First-principles data

We ran r²SCAN+SOC on the (001) surface of CrBr2 [P42/mnm] (3.7 Å film) and found that its magnetization M is 1.33 μ_B/atom.

When a rhombohedral lanthanum cobalt manganite(11-20) slab (8.2 Å thick) is calculated with PBEsol, the electronic DOS in a window of about ±0.2 eV centered on the Fermi energy is 0.497 states/eV per atom, the spin polarisation of the electronic states near the Fermi level is -72.84 % and the maximum local spin moment is 2.620 μB.

We ran PBEsol on Ca3LaGe2 [Pmc21] and found that its theoretical band gap E$_{g}$ is 0.00 eV.

We ran r²SCAN+SOC on the (110) surface of VIr2Zn [P4/mmm] (5.9 Å film) (remark: doubtful) and found that its electronic DOS in a window of about ±0.2 eV centered on the Fermi energy is 0.887 states/eV per atom.

When a neutral Hf-on-Zr antisite in Hf3ZrP4 [P3m1] (32-atom cell) is calculated with MS-B86bl, the electronic DOS in a window of about ±0.4 eV centered on the Fermi energy is 0.264 states/eV per atom.

We ran r2SCAN on V$_{8}$Au$_{2}$AlSiB$_{4}$ [Imm2] and found that its electronic DOS in a window of about ±0.4 eV centered on the Fermi energy is 0.494 states/eV per atom and its excess enthalpy over a mechanical mixture of P-6m2 V$_{4}$AuAlB$_{2}$ and P-6m2 V$_{4}$AuSiB$_{2}$ is -2.769 meV/atom.

We ran r²SCANh on Pt$_{Hg}$ in Hg$_{2}$Mo$_{2}$O$_{7}$ [P2/c] (1 in every 8 substituted) and found that its theoretical widest DOS gap near the Fermi level E$_{F}$ is 2.136 eV and its theoretical occupied-unoccupied gap is 2.136 eV.

When W$_{7}$Mo [Im-3m] is calculated with PBEsol, the electronic DOS in a window of about ±0.4 eV centered on the Fermi energy is 0.496 states/eV per atom.

We ran PBEsol on Pd$_{3}$NiCu$_{2}$ [P4/mmm] and found that its magnetization M is 0.22 μ_B/atom.

We ran PBEsol on In2Ga3Al2P7 [R3m] and found that its theoretical widest DOS gap near the Fermi level E$_{F}$ is 1.055 eV and its theoretical occupied-unoccupied gap is 1.055 eV.

When the (001) surface of Li3Ba2TaN4 [C2/c] (4.8 Å film) is calculated with HSE06, the E$_{vac}$ − E$_{CBM}$ is 0.92 eV.

When neutral Rb$_{i}$ in RbKAlF$_{5}$ [Pmmm] (32-atom host supercell, chemical potentials taken from the elemental phases) is calculated with HSE06 (remark: doubtful: it includes the strain energy of another functional's geometry), the defect formation enthalpy ΔH$_{f}$ is 1.84 eV.

We ran HSE06 on a Ni$_{8}$Sn$_{2}$Sb(001) slab [Immm] (16.4 Å thick) and found that its theoretical band gap E$_{g}$ is 0.00 eV.

When the (110) surface of Ti2MoAl [P4/mmm] (6.8 Å film) is calculated with rev-vdW-DF2 (remark: doubtful: it includes the strain energy of another functional's geometry), the surface energy per unit area is 2.32 J m-2.

When a neutral He interstitial in Sc4ZrO [P-1] (36-atom cell) is calculated with HSE12, the electronic DOS in a window of about ±0.4 eV centered on the Fermi energy is 0.604 states/eV per atom.

We ran vdW-DF2 on neutral Va$_{Ge}$ in Ti$_{3}$Ir$_{2}$Ge$_{3}$ [P-62m] (supercell of 24 atoms) (remark: doubtful: the average over energy may be far from the value at the Fermi level itself, and can even change the other way) and found that its electronic DOS in a window of about ±0.4 eV centered on the Fermi energy is 0.782 states/eV per atom.

When the (010) surface of Ba2ThCu2Se5 [C2/m] (4.2 Å film) is calculated with r²SCAN+D3(BJ)-ATM, the surface energy per unit area is 0.65 J m-2.

When SrMg6Ga2 [P4/mmm] is calculated with r²SCAN+D4, the electronic DOS in a window of about ±0.4 eV centered on the Fermi energy is 0.362 states/eV per atom.

When Sb$_{Co}$ in cobalt metaborate (CoB$_{2}$O$_{4}$) [C2/c] (Sb doping level: 25%) is calculated with r²SCAN+rVV10 (remark: not the ground state), the net spin magnetic moment per cell is 8 μB and the maximum local spin moment is 2.509 μB.

We ran LDA on a SrLaCu$_{2}$Sb$_{2}$(11-20) slab [P-3m1] (4.4 Å thick) and found that its electron work function is 3.47 eV.

We ran rMS-RPBEl on neutral B$_{i}$ in Pt$_{5}$ZnAs [P4/mmm] (supercell of 28 atoms) and found that its electronic DOS in a window of about ±0.4 eV centered on the Fermi energy is 0.277 states/eV per atom.

We ran r2SCAN on Bi at the Al position (site 3 of 3) in Al5W [#182] (1 in every 30 substituted) and found that its electronic DOS in a window of about ±0.4 eV centered on the Fermi energy is 0.221 states/eV per atom.

We ran MS-PBEl on europium orthoniobate (EuNbO$_{4}$) [C2/c] and found that its electronic DOS in a window of about ±0.4 eV centered on the Fermi energy is 0.487 states/eV per atom, its spin polarisation of the electronic states near the Fermi level is 99.66 % and its maximum local spin moment is 5.962 μB.

We ran rMS-RPBEl on the (110) surface of In2TeS [Pmn21] (15.6 Å film) and found that its E$_{vac}$ − E$_{CBM}$ is 4.00 eV.

When Zr substituting for Ta in LiBa3Ta2O9 [P-3m1] (1 in 6) is calculated with r2SCAN (remark: doubtful), the ΔE$_{sub}$ is 2.03 eV.

When Zr12C6As2PSe3 [P-62m] is calculated with HSE06, the electronic DOS in a window of about ±0.4 eV centered on the Fermi energy is 0.305 states/eV per atom and the excess enthalpy over a mechanical mixture of P-6m2 Zr$_{4}$C$_{2}$PSe and P-6m2 Zr$_{4}$C$_{2}$AsSe is 2.480 meV/atom.

When Bi$_{3}$Sb$_{3}$Se$_{2}$Te$_{7}$ [Cm] is calculated with MVS, the theoretical widest DOS gap near the Fermi level E$_{F}$ is 0.968 eV and the theoretical occupied-unoccupied gap is 0.968 eV.

When a Sc$_{2}$RuGeSi(010) slab [C2/m] (4.0 Å thick) is calculated with r2SCAN, the surface energy per unit area is 1.99 J m-2.

We ran LDA on a La$_{3}$AgAl$_{3}$Ge$_{2}$(10-10) slab [P-62m] (12.6 Å thick) and found that its electronic DOS in a window of about ±0.2 eV centered on the Fermi energy is 0.451 states/eV per atom.

When an YPt$_{2}$GaGe(100) slab [P4/nmm] (6.2 Å thick) is calculated with HSE06 (remark: doubtful: it includes the strain energy of another functional's geometry), the surface energy per unit area is 1.32 J m-2.

When F$_{O}$ (site 2 of 3) in HgZn$_{3}$O$_{4}$ [Pmn2$_{1}$] (1 in every 16 substituted) is calculated with HSE06 (remark: doubtful), the theoretical widest DOS gap near the Fermi level E$_{F}$ is 1.031 eV.

When Mg$_{2}$IrSi$_{2}$ [P4/mbm] is calculated with PBEsol, the E$_{form}$ is -0.49 eV per atom.